Calculated properties

[r2SCAN] Zr2Ga [I4/mcm]: Re(ε) at 633 nm = 1.2, ε″(633 nm) = 16
[r2SCAN+rVV10] monoclinic CsCePdS3 [P2_1/m, monoclinic]: Re(ε) at 633 nm = 6.0, ε″(633 nm) = 3.3
[r2SCAN] tetragonal Mg5Zn2Sn [I4/mcm, tetragonal]: Re(ε) at 633 nm = -23, ε″(633 nm) = 22
[r2SCAN] Mo3PdN [Pm-3m]: Re(ε) at 633 nm = -0.63, ε″(633 nm) = 23
[r2SCAN] Pd2Pt2Cu [Immm]: Re(ε) at 633 nm = -18, ε″(633 nm) = 21
[r2SCAN] orthorhombic RhPt2 [Cmcm, orthorhombic]: Re(ε) at 633 nm = -24, ε″(633 nm) = 27
[r2SCAN] tetragonal Sc4Ni3Cu [P4/mmm, tetragonal]: Re(ε) at 633 nm = -0.96, ε″(633 nm) = 5.8
[r2SCAN] rhombohedral YPd2Al [R-3m, rhombohedral]: Re(ε) at 633 nm = -3.5, ε″(633 nm) = 9.5
[r2SCAN] trigonal Ba2IrSi [P-3m1, trigonal]: Re(ε) at 633 nm = 3.8, ε″(633 nm) = 13
[r2SCAN] tetragonal TiNi6Cu [P4/mmm, tetragonal]: Re(ε) at 633 nm = -10, ε″(633 nm) = 38
[r2SCAN] Mg5AgZn4 [P4/mmm]: Re(ε) at 633 nm = -31, ε″(633 nm) = 11
[r2SCAN+rVV10] cubic La4AsSe3 [Pm-3m, cubic]: Re(ε) at 633 nm = 2.3, ε″(633 nm) = 2.4
[r2SCAN] orthorhombic cobalt monophosphide: Re(ε) at 633 nm = 9.3, ε″(633 nm) = 22
[r2SCAN] Y3Cu2In3 [P-62m]: Re(ε) at 633 nm = -6.7, ε″(633 nm) = 16
[r2SCAN] triclinic Cu7Ag [P-1, triclinic]: Re(ε) at 633 nm = -10, ε″(633 nm) = 7.6
[r2SCAN] trigonal PdPt2Sn6 [P-3m1, trigonal]: Re(ε) at 633 nm = 0.89, ε″(633 nm) = 31
[r2SCAN] Cu5Zn [Amm2]: Re(ε) at 633 nm = -17, ε″(633 nm) = 12
[r2SCAN] tetragonal CaReN2 [P4/mmm, tetragonal]: Re(ε) at 633 nm = 1.8, ε″(633 nm) = 14
[r2SCAN] orthorhombic CeBeH5 [Imm2, orthorhombic]: Re(ε) at 633 nm = 6.8, ε″(633 nm) = 3.0
[r2SCAN] tetragonal La2MgAg3In4 [P-4m2, tetragonal]: Re(ε) at 633 nm = -4.4, ε″(633 nm) = 14
[r2SCAN] Mg5Pt3 [I4/mcm]: Re(ε) at 633 nm = -8.3, ε″(633 nm) = 9.7
[r2SCAN] YHf4S8 [R-3m]: Re(ε) at 633 nm = 5.1, ε″(633 nm) = 1.2
[r2SCAN+rVV10] tetragonal Ca2Sc2Bi2As [I4/mmm, tetragonal]: Re(ε) at 633 nm = 8.5, ε″(633 nm) = 11
[r2SCAN] YScPd4Zn2 [R-3m]: Re(ε) at 633 nm = -3.3, ε″(633 nm) = 8.1